Simulation summary

| Formula | Symmetry | System | Theory | Result |
|---|---|---|---|---|
| Bi3InSe6 | R3m | - | HSE06 with spin-orbit coupling | HSE06 linear spin-splitting constant α_CBM 2.39 eV Å; overall uniaxial spin fraction at the conduction band minimum in HSE06 50 %; HSE06+SOC band gap indirectness (E_dir − Eg) 0.00 eV; HSE06 overall share of valence-band-edge spins along a single axis 50 %; ΔE_valley (VBM, HSE06) 0.000 meV; Rashba contribution to the spin texture at the conduction band edge (HSE06) 100 % |
| CrTi2Te4 | C2/m | - | Meep, on r2SCAN | wire grid polarizer contrast ratio at 248 nm 29.6 dB; WGP transmittance at 248 nm 44 % |
| ScPtBi | F-43m | - | r²SCAN | bulk elastic modulus 110 GPa |
| Pt6AuZn5 | Immm | (121)-oriented surface | r²SCAN | WF 4.92 eV |